Calculated properties

Calculations on Y₃Sc₃C₂ (C2) with r2SCAN yield a theoretical band gap Eg of 0.00 eV.

Calculations on the (010) facet of RhCu₅Al₆ (Cmmm) (18.9 Å film) with HISS yield a work function φ of 4.79 eV.

Calculations on a Te substitutional on As (TeAs) (3-fold site) in tetraarsenic triselenide (R3̄m) (1 in 16) with r2SCAN+D3(BJ) yield an a-axis length of 3.782 angstrom, a unit-cell edge length c of 39.84 angstrom, an average nearest-neighbor distance at the 3-coordinate dopant site of 2.725 angstrom and a volume change per atom of 2.917 %.

With PET-MAD-S 1.6 (machine-learned potential), we obtain for ordered In₀.₂₅Al₀.₇₅P₀.₅Sb₀.₂₅As₀.₂₅ (Cm) a G_VRH of 34.37 GPa, an E_Hill of 87.57 GPa, an ω_max(Γ) of the simulation cell of 414.1 cm⁻¹, a ΔH_mix relative to InAl₃P₂As₂ (Cm) and InAl₃P₂Sb₂ (Cm) of 0.340 meV atom⁻¹, a ν (Hill average) of 0.274 and a Vickers hardness HV from an empirical formula of 5.190 GPa.

Calculations on YZn₂Sn₂ (Cmcm) with LDA (remark: doubtful) yield a density of states within about 0.2 eV of the Fermi energy of 0.238 states/eV per atom.

Calculations on Sr₂PtSn₆ (P3̄m1) with r2SCAN yield an E_f of -0.51 eV atom⁻¹.

With PET-MAD-S 1.6 (machine-learned potential), we obtain for the (010) facet of HfNb₂MoC₄ (C2/m) (4.7 Å film) a surface energy of 3.44 J/m^2.

Calculations on PtCdAg₃ (Cm) with PET-OMat-S (machine-learned potential) yield a cell volume per atom of 17.8 Å^3/atom.